First-principles data

## wurtzite AlN with 33.3% Sc on the cation sublattice, (0001) film, ε_xx = ε_yy = +2%, single SQS cell (Al₃₂Sc₁₆N₄₈)
DFT-PBEsol results
remark: not checked against measurements
lattice parameter a: 3.334 Å
lattice constant c: 4.815 Å

## B2 MgAu
RPBE results
lattice parameter a: 3.3419 Å
experiment: a = 3.259 Å (CsCl type)